oxygen vacancy in amorphous In–Ga–O (In:Ga = 1:5), 32 sampled electron trap sites, EF at the CBM; HISS (remark: a learned potential made the glass; not checked against measurements); share of sites most stable in charge state +2 9 %